Calculated properties

With HSE06@PBE, we obtain for HfSSe in C2/m (+3.6% [010]/[100] shear strain) a calculated bandgap of 1.07 eV.
Calculations on a free-standing 2D crystal of ordered In0.5Ga0.5Se with optB88-vdW (remark: doubtful) yield an E_vac − E_CBM of 4.43 eV.
Calculations on Heusler MnFe2Al in Fm-3m (+2.4% uniaxial strain along [110]) with CHGNet 0.3.0 (machine-learned potential) (remark: not the ground state) yield an average volume per atom of 11.4 A^3/atom.
With PBEsol, we obtain for PbSiO4 in Cmmm (at the lattice parameters of HfSiO4) (remark: doubtful) an ε(0) of 17.6.